First-principles data

## adsorbed SiH on the Si/Ti-terminated (0001) surface of Ti₅Si₃, simulation cell of 1.44 nm² in the surface plane
optB88-vdW//rev-vdW-DF2 results
remark: not checked against measurements; the program warned about an electronic state
mean formation energy per adsorbate at 0.7 per nm², against SiH₄(g) and H₂(g): -0.80 eV
mean formation energy per adsorbate at 4.2 per nm², against SiH₄(g) and H₂(g): -0.69 eV
mean formation energy per adsorbate at 13.9 per nm², against SiH₄(g) and H₂(g): -0.28 eV

## an adlayer of atomic O on Al-terminated NiAl(100), 1.0 nm² cell
optB88-vdW//rev-vdW-DF2 results
remark: not checked against measurements; the surface itself rearranges; may be far too high, as forms that rebuild the surface were set aside
average formation energy per adsorbate with respect to O₂ gas, 8.0 adsorbates/nm²: -4.80 eV